Simulation summary

## monoclinic HfO2, C_O-Y_Hf associate, charge 0, spin 1/2, on the O site with 3 Hf at a mean 2.08 Å, about C1 symmetry, nucleus: Hf with 6 O at 2.07 to 2.27 Å and 1 C at 2.23 Å, 2.23 Å from the atom with the most spin
DD-PBE0 on HSE06 geometries results
Voronoi atomic spin population ρ: 0.013 electrons

## 4H-SiC, C_Si-C_i associate, 4H polytype, charge +1, spin 1/2, on the quasi-cubic site of Si, about Cs symmetry, nucleus: Si with 4 C at 1.86 to 1.89 Å, 2.6 Å from the atom with the most spin, mean of 2 alike
PBEsol on HSE06 geometries results
Voronoi atomic spin population ρ: 0.029 electrons